Calculated properties

Aluminum-site molybdenum in 2H-AlN (charge +2, spin 1/2, about Cs symmetry, nucleus: N with 1 Mo at 1.88 Å and 3 Al at 1.95 to 2.01 Å, 1.88 Å from the atom with the most spin) was studied in HSE06, where its isotropic ¹⁴N hyperfine coupling a equals -2.55 MHz, its axial ¹⁴N hyperfine coupling b (A∥ = a + 2b) equals 1.70 MHz, its quadrupole coupling eQVzz/h of ¹⁴N equals 0.52 MHz, its field-gradient asymmetry η equals 0.83, its net spin on the atom (in its Voronoi cell) equals 0.017 electrons and its net s spin on the atom (in its PAW sphere) equals -0.001 electrons.